| Compound | Symmetry | Method | Electron band mass [m₀] |
|---|---|---|---|
| Mg2ZnF6 | P-3m1, No. 164 | DFT (r2SCAN) | 0.56 |
| Li4GaAl3O8 | R-3m, No. 166 | DFT (r2SCAN) | 0.54 |
| Tl3Ce3US8 | R-3m, No. 166 | r2SCAN+rVV10 | 6.70 |
| GdErO2Se | P3m1, No. 156 | DFT (r2SCAN) | 0.89 |
| CsDySiS4 | P212121, No. 19 | r2SCAN+rVV10 | 1.60 |
| NaRa4CuO4(CO3)2 | I-42m, No. 121 | DFT (r2SCAN) | 1.40 |
| Pb5Ti5O14 | P1 | r2SCAN+U | 2.20 |
| C4H4ON2S | P-1, No. 2 | r2SCAN+rVV10 | 2.40 |
| ZnSiTeO6 | P-31c, No. 163 | DFT (r2SCAN) | 0.37 |
| LiSbAt4 | C2/m, No. 12 | r2SCAN+rVV10 | 0.22 |
| Rb2NaIn3Br6 | C2/m, No. 12 | r2SCAN+rVV10 | 0.47 |
| Ra2HfS4 | I4/mmm, No. 139 | r2SCAN+rVV10 | 0.29 |